DFT results

| Formula | Case | Method | Remark | Result |
|---|---|---|---|---|
| H-terminated Si(001)-(2×1) stepped surface whose SB step edges are not rebonded | reaction SiCl4(g) + H* → SiCl3* + HCl(g) (exchange with a surface group; the two bonds swap partners) at a surface Si atom at a step's edge, 4.73 nm² cell | transition-state theory on ωB97M-V//r2SCAN+rVV10 with a CCSD(T) cluster correction | not checked against measurements | log10 of the reaction rate per free site in s⁻¹ from the gas at 1 Torr and 400 °C -16.6; log10 of the reaction rate per free site in s⁻¹ from the gas at 1 Torr and 600 °C -12.2; log10 of the reaction rate per free site in s⁻¹ from the gas at 1 Torr and 800 °C -9.4; log10 of the reaction rate per free site in s⁻¹ from the gas at 1 Torr and 1000 °C -7.5; log10 of the surface reaction rate constant in s⁻¹, starting from the adsorbed state, at 400 °C -8.1; log10 of the surface reaction rate constant in s⁻¹, starting from the adsorbed state, at 600 °C -3.4 |
| (100) germanium with a 2×1 dimer reconstruction and every dimer atom singly Br-terminated | etch step (*Ge)2GeBr2 + HBr(g) → (*Ge)GeBr3 + *GeH (HBr breaking the Ge-Ge back bond; once the site has reacted with 1 Br2), 1.28 nm² cell | transition-state theory on rev-vdW-DF2//r2SCAN+rVV10 | r2SCAN+rVV10 missed its lab check on barriers; includes the strain of a crowded layer; one ligand starts as a bridge to another atom; other bonds change too | log10 of the reaction rate per free site in s⁻¹ from the gas phase at 1 Torr and 25 °C -24.9; log10 of the reaction rate per free site in s⁻¹ from the gas phase at 1 Torr and 250 °C -13.2; log10 of the reaction rate per free site in s⁻¹ from the gas phase at 1 Torr and 600 °C -6.8; log10 k (k in s⁻¹, reaction from the adsorbed state, 25 °C) -18.9; log10 k (k in s⁻¹, reaction from the adsorbed state, 250 °C) -6.0 |
| (101) surface of α-cristobalite SiO2 with 4.9 fluorine atoms per square nanometer | etch step (*O)2SiF2 + HCl(g) → (*O)SiClF2 + *OH (HCl breaking the Si-O back bond; once the site has reacted with 1 HF), 1.63 nm² cell | transition-state theory on RPBE//r2SCAN+rVV10 | r2SCAN+rVV10 missed its lab check on barriers | log10 of the reaction rate per free site in s⁻¹ from the gas phase at 1 Torr and 25 °C -25.4; log10 of the reaction rate per free site in s⁻¹ from the gas phase at 1 Torr and 250 °C -13.5; log10 of the reaction rate per free site in s⁻¹ from the gas phase at 1 Torr and 600 °C -7.1 |
| clean AlN(000-1)-2×2 with Al adatoms | reaction H2(g) → H* + H* (dissociative adsorption; H goes to the Al adatom and H to the N rest atom) at an adatom and the nearest rest atom (bare Al and bare N), 1.00 nm² cell | transition-state theory on RPBE//r2SCAN+rVV10 | r2SCAN+rVV10 missed its lab check on barriers | log10 of the reaction rate per free site in s⁻¹ from the gas at 1 Torr and 1100 °C 2.3; log10 of the reaction rate per free site in s⁻¹ from the gas at 1 Torr and 1350 °C 2.6; log10 of the reaction rate per free site in s⁻¹ from the gas at 1 Torr and 1600 °C 2.8 |
| clean Ge(001)-2×1 terminated by a monolayer of Si | reaction SiHCl3(g) → SiHCl2* + Cl* (dissociative adsorption; the two halves go to facing atoms of two dimer rows) at whichever two nearby dimer atoms give the lowest path (bare Si and bare Si), 2.56 nm² cell | transition-state theory on HSE06-D3(BJ)//r2SCAN+rVV10 | r2SCAN+rVV10 missed its lab check on barriers; a barrierless path may exist | log10 of the reaction rate per free site in s⁻¹ from the gas at 1 Torr and 300 °C 4.4; log10 of the reaction rate per free site in s⁻¹ from the gas at 1 Torr and 400 °C 3.9; log10 of the reaction rate per free site in s⁻¹ from the gas at 1 Torr and 500 °C 3.6; log10 of the surface reaction rate constant in s⁻¹, starting from the adsorbed state, at 300 °C 10.0; log10 of the surface reaction rate constant in s⁻¹, starting from the adsorbed state, at 400 °C 10.3; log10 of the surface reaction rate constant in s⁻¹, starting from the adsorbed state, at 500 °C 10.5 |
| amorphous InGaZnO4 with a surface OH concentration of 6.9 per nm² | reaction O-SiH2I* + H2O → O-SiH2(OH)* + HI (co-reactant's ligand exchange; following O-H* + SiH2I2 → O-SiH2I* + HI; the grafted Si is bonded to one O of the surface), 1.16 nm² cell | transition-state theory on ωB97M-V//r2SCAN+rVV10 | r2SCAN+rVV10 missed its lab check on barriers; a higher saddle may lie on the way; a lower path may exist; one patch of a glass that a learned potential made; the products lie above the transition state | log10 of the reaction rate per free site in s⁻¹ from the gas at 1 Torr and 200 °C 0.1; log10 of the reaction rate per free site in s⁻¹ from the gas at 1 Torr and 300 °C 0.2; log10 of the reaction rate per free site in s⁻¹ from the gas at 1 Torr and 400 °C 0.3; log10 k (s⁻¹) for barrier crossing starting from an intermediate, 100 °C 1.4; log10 k (s⁻¹) for barrier crossing starting from an intermediate, 200 °C 3.9; log10 k (s⁻¹) for barrier crossing starting from an intermediate, 300 °C 5.6 |
| clean 2×1-reconstructed Si(001) surface with one Sn impurity just beneath the reaction site | reaction SiH3CH3(g) → SiH2CH3* + H* (dissociative adsorption) at the two atoms of one dimer (bare Si and bare Si), 2.36 nm² cell | transition-state theory on HSE06-D3(BJ)//r2SCAN+rVV10 | r2SCAN+rVV10 missed its lab check on barriers | log10 of the reaction rate per free site in s⁻¹ from the gas at 1 Torr and 400 °C 4.2; log10 of the reaction rate per free site in s⁻¹ from the gas at 1 Torr and 600 °C 3.7; log10 of the reaction rate per free site in s⁻¹ from the gas at 1 Torr and 800 °C 3.4; log10 of the reaction rate per free site in s⁻¹ from the gas at 1 Torr and 1000 °C 3.3; log10 of the surface reaction rate constant in s⁻¹, starting from the adsorbed state, at 400 °C 9.7; log10 of the surface reaction rate constant in s⁻¹, starting from the adsorbed state, at 600 °C 10.3 |
| β-Si3N4(0001) with 6.0 surface NH2 and 6.0 surface NH species per square nanometre | reaction N-H* + SiHCl3 → N-SiHCl2* + HCl (first ligand exchange), 1.50 nm² cell | transition-state theory on ωB97M-V//r2SCAN+rVV10 | r2SCAN+rVV10 missed its lab check on barriers; a lower path may exist | log10 of the reaction rate per free site in s⁻¹ from the gas at 1 Torr and 100 °C 2.3; log10 of the reaction rate per free site in s⁻¹ from the gas at 1 Torr and 200 °C 1.9; log10 of the reaction rate per free site in s⁻¹ from the gas at 1 Torr and 300 °C 1.7; log10 of the reaction rate per free site in s⁻¹ from the gas at 1 Torr and 400 °C 1.6 |
| clean GaAs (110) | reaction PH3(g) → PH2* + H* (dissociative adsorption; PH2 goes to the Ga atom and H to the As atom) at two bonded surface atoms (bare Ga and bare As), 1.35 nm² cell | transition-state theory on ωB97M-V//r2SCAN+rVV10 | r2SCAN+rVV10 missed its lab check on barriers | log10 of the reaction rate per free site in s⁻¹ from the gas at 1 Torr and 400 °C -4.4; log10 of the reaction rate per free site in s⁻¹ from the gas at 1 Torr and 550 °C -3.1; log10 of the reaction rate per free site in s⁻¹ from the gas at 1 Torr and 700 °C -2.1; log10 of the surface reaction rate constant in s⁻¹, starting from the adsorbed state, at 400 °C 0.5; log10 of the surface reaction rate constant in s⁻¹, starting from the adsorbed state, at 550 °C 2.7; log10 of the surface reaction rate constant in s⁻¹, starting from the adsorbed state, at 700 °C 4.2 |
| pristine rutile TiO2(110) | etch step CF4(g) → CF3 (on 1 O and 1 Ti) + F (on 1 Ti) (CF4 breaking its C-F bond), 1.15 nm² cell | transition-state theory on rev-vdW-DF2//r2SCAN+rVV10 | not checked against measurements; sensitive to the slab's thickness | log10 of the reaction rate per free site (s⁻¹) from the gas at 1 Torr and 25 °C -31.8; log10 of the reaction rate per free site (s⁻¹) from the gas at 1 Torr and 250 °C -17.1; log10 of the reaction rate per free site (s⁻¹) from the gas at 1 Torr and 600 °C -9.0; log10 of the surface reaction rate constant in s⁻¹ at 25 °C, from the adsorbed state -25.3; log10 of the surface reaction rate constant in s⁻¹ at 250 °C, from the adsorbed state -9.1; log10 of the surface reaction rate constant in s⁻¹ at 600 °C, from the adsorbed state -0.4 |
| H-covered Si(001)-2×1, with one C atom just under the site | reaction GeH4(g) + H* → GeH3* + H2(g) (exchange with a surface group; the molecule's Ge atom gives one of its own H atoms to the leaving group, and takes the surface's) at a surface Si atom, 2.36 nm² cell | transition-state theory on RPBE//r2SCAN+rVV10 | not checked against measurements | log10 of the reaction rate per free site in s⁻¹ from the gas at 1 Torr and 400 °C -11.4; log10 of the reaction rate per free site in s⁻¹ from the gas at 1 Torr and 600 °C -7.6; log10 of the reaction rate per free site in s⁻¹ from the gas at 1 Torr and 800 °C -5.1; log10 of the reaction rate per free site in s⁻¹ from the gas at 1 Torr and 1000 °C -3.4 |
| H-covered silicon (001) surface with 2×1 periodicity, apart from the reaction site, containing one subsurface Sb atom just under the reaction site | reaction Si2H6(g) → SiH3* + SiH3* (dissociative adsorption) at the two atoms of one dimer (bare Si and bare Si), 2.36 nm² cell | transition-state theory on r2SCAN+rVV10 | this method missed its lab check on barriers; a lower path may exist | log10 of the reaction rate per free site in s⁻¹ from the gas at 1 Torr and 400 °C -5.8; log10 of the reaction rate per free site in s⁻¹ from the gas at 1 Torr and 600 °C -4.0; log10 of the reaction rate per free site in s⁻¹ from the gas at 1 Torr and 800 °C -2.8; log10 of the reaction rate per free site in s⁻¹ from the gas at 1 Torr and 1000 °C -2.0; log10 of the surface reaction rate constant in s⁻¹, starting from the adsorbed state, at 400 °C 1.9; log10 of the surface reaction rate constant in s⁻¹, starting from the adsorbed state, at 600 °C 4.3 |
| clean Si(001)-2×1 | reaction SiH3CH3(g) → SiH2CH3* + H* (dissociative adsorption; SiH2CH3 goes to the P atom and H to the Si atom) at the two atoms of one dimer (bare Si and bare P), 2.36 nm² cell | transition-state theory on r2SCAN+rVV10 | this method missed its lab check on barriers | log10 of the reaction rate per free site in s⁻¹ from the gas at 1 Torr and 400 °C 1.1; log10 of the reaction rate per free site in s⁻¹ from the gas at 1 Torr and 600 °C 1.3; log10 of the reaction rate per free site in s⁻¹ from the gas at 1 Torr and 800 °C 1.4; log10 of the reaction rate per free site in s⁻¹ from the gas at 1 Torr and 1000 °C 1.5; log10 of the surface reaction rate constant in s⁻¹, starting from the adsorbed state, at 400 °C 9.9; log10 of the surface reaction rate constant in s⁻¹, starting from the adsorbed state, at 600 °C 10.3 |
| H-passivated InN(0001), except at the reaction site | reaction H2(g) + CH3* → H* + CH4(g) (exchange with a surface group; the molecule's H atom bonds to the surface group's C atom, and the rest of the molecule stays on the surface) at a surface In atom, H on three top atoms in four, a neighbouring In bears H, 1.30 nm² cell | transition-state theory on RPBE//r2SCAN+rVV10 | not checked against measurements | log10 of the reaction rate per free site in s⁻¹ from the gas at 1 Torr and 400 °C -5.4; log10 of the reaction rate per free site in s⁻¹ from the gas at 1 Torr and 550 °C -3.9; log10 of the reaction rate per free site in s⁻¹ from the gas at 1 Torr and 700 °C -2.8 |
| clean (-111) facet of m-HfO2 | etch step CH3F(g) → CH3 (on 1 O) + F (on 1 Hf) (CH3F breaking its C-F bond), 1.31 nm² cell | transition-state theory on rev-vdW-DF2//r2SCAN+rVV10 | not checked against measurements | log10 of the reaction rate per free site (s⁻¹) from the gas at 1 Torr and 25 °C -11.7; log10 of the reaction rate per free site (s⁻¹) from the gas at 1 Torr and 250 °C -6.0; log10 of the reaction rate per free site (s⁻¹) from the gas at 1 Torr and 600 °C -2.8; log10 of the surface reaction rate constant in s⁻¹ at 25 °C, from the adsorbed state -10.8; log10 of the surface reaction rate constant in s⁻¹ at 250 °C, from the adsorbed state -1.0; log10 of the surface reaction rate constant in s⁻¹ at 600 °C, from the adsorbed state 4.2 |
| hydrogen-terminated GaN(0001) surface | reaction Ga(CH3)3(g) + H* → Ga(CH3)2* + CH4(g) (exchange with a surface group; the molecule's C atom bonds to the surface group's H atom, and the rest of the molecule stays on the surface) at a surface Ga atom, H on three top atoms in four, 1.05 nm² cell | transition-state theory on HSE06-D3(BJ)//r2SCAN+rVV10 | not checked against measurements; other bonds change too | log10 of the reaction rate per free site in s⁻¹ from the gas at 1 Torr and 700 °C -5.2; log10 of the reaction rate per free site in s⁻¹ from the gas at 1 Torr and 900 °C -4.2; log10 of the reaction rate per free site in s⁻¹ from the gas at 1 Torr and 1100 °C -3.5 |
| mixed-dimer (2×4) reconstruction of otherwise bare GaP(001) | reaction H2(g) + CH3* → H* + CH4(g) (exchange with a surface group; the molecule's H atom bonds to the surface group's C atom, and the rest of the molecule stays on the surface) at a surface Ga atom, a neighbouring P bears H, 2.36 nm² cell | transition-state theory on r2SCAN+rVV10 | not checked against measurements | log10 of the reaction rate per free site in s⁻¹ from the gas at 1 Torr and 400 °C -8.7; log10 of the reaction rate per free site in s⁻¹ from the gas at 1 Torr and 550 °C -6.4; log10 of the reaction rate per free site in s⁻¹ from the gas at 1 Torr and 700 °C -4.8 |
| bare WC(0001), ending in W | etch step SF6(g) → 3 F (each on 1 W) + SF3 (near the surface, with no covalent bond to it), where the SF3 is held as a cation (SF6 breaking its S-F bond), 0.88 nm² cell | transition-state theory on r2SCAN+rVV10 | not checked against measurements | log10 of the reaction rate per free site (s⁻¹) from the gas at 1 Torr and 25 °C 4.6; log10 of the reaction rate per free site (s⁻¹) from the gas at 1 Torr and 250 °C 3.9; log10 of the reaction rate per free site (s⁻¹) from the gas at 1 Torr and 600 °C 3.8; log10 of the surface reaction rate constant in s⁻¹ at 25 °C, from the adsorbed state 10.5; log10 of the surface reaction rate constant in s⁻¹ at 250 °C, from the adsorbed state 11.5; log10 of the surface reaction rate constant in s⁻¹ at 600 °C, from the adsorbed state 12.1 |